Q: What does PET-OMAD-S (machine-learned potential) give for TaLaBa2O6 [R-3] (+4.5% biaxial strain in the (0001) plane, other dimensions held)?
A: The energy relative to the unstrained cell is 50.88 meV/atom and the mean in-plane stress, positive in tension is 9.975 GPa.

Q: What does PBE+D3(BJ) give for an atomically thin sheet of GeS (+0.75% biaxial strain in its plane)?
A: The energy relative to the unstrained cell is 0.941 meV/atom and the mean in-plane stress, positive in tension is 0.516 N/m.

Task: estimate the Stillinger-Weber (force field) result for ordered Zn0.5Hg0.5Se0.5Te0.5 [R3m] (-4.5% biaxial strain in the (10-10) plane).
Answer: energy relative to the unstrained cell 31.89 meV/atom and mean in-plane stress, positive in tension -4.295 GPa

Q: What does Tersoff (force field) give for SiO2 [P6222] (+3% shear strain between [11-20] and [1-100])?
A: The energy relative to the unstrained cell is 1.460 meV/atom and the shear stress is 1.092 GPa.

Q: What does DFT-PBEsol give for Sc3Y2N5 [C2/m] (-1.5% biaxial strain in the (001) plane)?
A: The energy relative to the unstrained cell is 7.975 meV/atom and the mean in-plane stress, positive in tension is -6.784 GPa.

Task: estimate the PET-OMAD-S (machine-learned potential) result for SnSi5C6 [Cm] (+1.2% biaxial strain in the (001) plane).
Answer: energy relative to the unstrained cell 3.787 meV/atom and mean in-plane stress, positive in tension 4.426 GPa

Q: What does MACE-MPA-0+D3(BJ) (machine-learned potential) give for cubic antiperovskite Na3OCl (+2% biaxial strain in the (001) plane)?
A: The energy relative to the unstrained cell is 3.193 meV/atom and the mean in-plane stress, positive in tension is 1.324 GPa.

Task: estimate the PET-OMat-S+D3(BJ) (machine-learned potential) result for SnSi7C8 [P3m1] (+1.5% shear strain between [0001] and [1-100]).
Answer: energy relative to the unstrained cell 1.025 meV/atom and shear stress 2.016 GPa

Q: What does DFT-PBEsol give for YScO3 [P63/mmc] (+1.6% uniaxial strain along [1-100])?
A: The energy relative to the unstrained cell is 1.839 meV/atom and the uniaxial stress, positive in tension is 2.883 GPa.

Task: estimate the PET-OMat-S (machine-learned potential) result for ordered Hf0.25Zr0.5Ti0.25O2 [P2/m] (-1% biaxial strain in the (001) plane).
Answer: energy relative to the unstrained cell 2.302 meV/atom and mean in-plane stress, positive in tension -3.009 GPa

Q: What does DFT-PBE give for wurtzite MgTe (-1.2% biaxial strain in the (0001) plane)?
A: The energy relative to the unstrained cell is 2.078 meV/atom and the mean in-plane stress, positive in tension is -0.740 GPa.

Q: What does GFN1-xTB (tight binding) give for ordered Ge0.25Si0.75 [P-6m2] (-0.75% biaxial strain in the (11-20) plane)?
A: The energy relative to the unstrained cell is 1.305 meV/atom and the mean in-plane stress, positive in tension is -1.231 GPa.

Task: estimate the DFT-PBE result for HfSnSiO6 [P2] (-2% biaxial strain in the (001) plane).
Answer: energy relative to the unstrained cell 4.633 meV/atom and mean in-plane stress, positive in tension -1.665 GPa

Q: What does PBE+D3 give for GaIn2P2As [Imm2] (+1.5% biaxial strain in the (001) plane, other dimensions held)?
A: The energy relative to the unstrained cell is 4.936 meV/atom and the mean in-plane stress, positive in tension is 1.945 GPa.

Task: estimate the MACE-MPA-0 (machine-learned potential) result for ordered Sn0.5Si0.5C [P3m1] (+2.4% biaxial strain in the (0001) plane).
Answer: energy relative to the unstrained cell 15.46 meV/atom and mean in-plane stress, positive in tension 7.362 GPa

Q: What does PET-OMat-S (machine-learned potential) give for Ti3W3C5 [Cm] (+0.8% biaxial strain in the (001) plane)?
A: The energy relative to the unstrained cell is 1.884 meV/atom and the mean in-plane stress, positive in tension is 3.423 GPa.

Task: estimate the SevenNet-0 (machine-learned potential) result for PdPtNi2 [C2/m] (-3% biaxial strain in the (001) plane).
Answer: energy relative to the unstrained cell 18.38 meV/atom and mean in-plane stress, positive in tension -7.663 GPa

Task: estimate the PET-OMat-S (machine-learned potential) result for Sn2CuAu [P3m1] (+2% uniaxial strain along [0001], other dimensions held).
Answer: energy relative to the unstrained cell 3.246 meV/atom and uniaxial stress, positive in tension 2.308 GPa

Task: estimate the DFT-PBE result for Cd2HgS2Se [P3m1] (-0.8% biaxial strain in the (0001) plane).
Answer: energy relative to the unstrained cell 1.112 meV/atom and mean in-plane stress, positive in tension -0.679 GPa

Q: What does PET-OMAD-S (machine-learned potential) give for ordered Ga1.5Al0.5O3 [R3] (-0.8% biaxial strain in the (0001) plane)?
A: The energy relative to the unstrained cell is 1.809 meV/atom and the mean in-plane stress, positive in tension is -3.853 GPa.

Q: What does CHGNet 0.3.0 (machine-learned potential) give for MnNb2O6 [P42/mnm] (+1.6% uniaxial strain along [110])?
A: The energy relative to the unstrained cell is 1.890 meV/atom and the uniaxial stress, positive in tension is 3.173 GPa.

Q: What does DFT-PBEsol give for Ga2CS [R3m] (+1% uniaxial strain along [0001])?
A: The energy relative to the unstrained cell is 0.573 meV/atom and the uniaxial stress, positive in tension is 1.352 GPa.

Q: What does MACE-MPA-0 (machine-learned potential) give for TaNbSe5 [Cm] (+1.5% uniaxial strain along [001])?
A: The energy relative to the unstrained cell is 0.299 meV/atom and the uniaxial stress, positive in tension is 0.190 GPa.

Task: estimate the PET-OMat-S (machine-learned potential) result for SnSi6Ge7 [R3] (+1.6% biaxial strain in the (0001) plane).
Answer: energy relative to the unstrained cell 5.640 meV/atom and mean in-plane stress, positive in tension 2.409 GPa